Crystal & Space group & Case & Method & Remark & Result \\
\hline
rhombohedral HgSrI₂ & R3̄m & - & r2SCAN+rVV10 & - & EFG Vzz (Hg) -1.09 ×10²¹ V/m²; quadrupole asymmetry parameter for mercury 0.00 \\
monoclinic Nb₂P₄O₁₅ & P2₁ & p-type conduction & HSE06 + SOC & The holes are so heavy that they may hop rather than move in bands, which the calculation assumes & maximum PF/τ at 600 K 1.9 ×10¹⁰ W/(m K² s); maximum PF/τ at 900 K 2.5 ×10¹⁰ W/(m K² s) \\
half-Heusler TaCoSn & F-43m & - & HSE06 + SOC & - & Seebeck coefficient at zero doping and T = 900 K -214 μV/K \\
hexagonal GaInZn₂O₅ & P6₃/mmc & - & r2SCAN + SOC & - & undoped thermopower at 900 K with ∇T along a -790 μV/K \\
gamma-Ge₃N₄ & - & interstitial N (Nᵢ), equilibrated with the crystal's decomposition phases & r2SCAN with HSE06 band edges & further charges may be stable & E_f(q = +3, EF = E_VBM) 1.44 eV; E_f(q = +2, EF = E_VBM) 2.38 eV; E_f(q = -1, EF = E_VBM) 7.44 eV \\
monoclinic AuRb₆I₃Cl₂ & C2/m & 197Au Mössbauer spectroscopy & r2SCAN+rVV10 & - & quadrupole splitting (QS) at the Au site -0.32 mm/s; EFG Vzz (Au) -2.90 ×10²¹ V/m²; quadrupole asymmetry parameter for gold 0.55 \\
monoclinic Au₂Pd₃Ti₄ & C2/m & - & r²SCAN & - & EFG Vzz (Au) -5.34 ×10²¹ V/m²; quadrupole asymmetry parameter for gold 0.37; modulus of the gold nuclear quadrupole coupling e²Qq/h 70.6 MHz; frequency of the uppermost Au NQR line 36.1 MHz \\
Sr2CeOsO6 & P21/c & - & r²SCAN & - & modulus of the osmium nuclear quadrupole coupling e²Qq/h 473 MHz; frequency of the uppermost Os NQR line 249 MHz \\
scheelite NbLaO₄ & - & Nb-on-La antisite defect (Nb_La) & r2SCAN with HSE06 band edges & - & luminescence band width at 300 K for capture of a hole by the defect with charge +1 0.58 eV \\
Nb2MoO8 & P1 & Mo on Nb's site, site 1a at 0 0 0, in the growth that favours it most & r2SCAN with HSE06 band edges & further charges may be stable & E_form (EF at midgap) -0.58 eV \\
triclinic SnFe₂TlCl₈ & P1 & - & r2SCAN+U+rVV10 & - & calculated lowest direct bandgap 1.59 eV; calculated Eg^SOC 1.58 eV \\
tetragonal IrLaSiP & P4/nmm & - & r²SCAN & - & EFG Vzz (Ir) 0.66 ×10²¹ V/m²; quadrupole asymmetry parameter for iridium 0.00 \\